crystal & symmetry & method & enthalpy of formation [eV/atom] \\
\hline
monoclinic ordered AgCuAl$_{0.5}$In$_{0.5}$GaSe$_{2}$Te$_{2}$ & #5 & DFT (PBEsol) & -0.33 \\